First-principles data

formula & symmetry & method & result \\
\hline
K2TlIrBr6 & R-3, no. 148 & r²SCAN+rVV10 & computed E_gap 1.8 eV \\
NH4SbF6 & C2/c, no. 15 & r²SCAN+rVV10 & computed SOC-corrected minimum direct gap 6.14 eV \\